r²SCAN gives F6SiSn (space group Fm-3m, No. 225) an electrons per atom (filled shells, Sn 5s) of 1.9, a band centre from the valence band top (filled shells, Sn 5s) of -2.23 eV, an electrons per atom (filled shells, Sn 5p) of 0.6, a band centre from the valence band top (filled shells, Sn 5p) of -4.95 eV, an electrons per atom (filled shells, Si 3p) of 0.6 and a band centre from the valence band top (filled shells, Si 3p) of -5.69 eV.
r²SCAN gives intermetallic TaRuBe (space group P-62m, No. 189) an electrons per atom (filled shells, Ta 5d) of 3.7, a band centre from the Fermi level (filled shells, Ta 5d) of -2.62 eV, an electrons per atom (filled shells, Ru 4d) of 7.2 and a band centre from the Fermi level (filled shells, Ru 4d) of -2.89 eV.